DFT results

With RPBE, we obtain for a single Co adatom on the Cu(100) surface whose outermost layer is one-quarter Ta (remark: the same calculation in r2SCAN+rVV10 missed its lab check on metal adatoms; a lower site may have been missed; the adatom is metastable, as it's lower once it enters or rearranges the surface; the adatom is partly embedded, or the surface buckles under it; the added element's arrangement is assumed) an atomic adsorption energy with respect to the isolated atom (negative means binding) of -4.470 eV.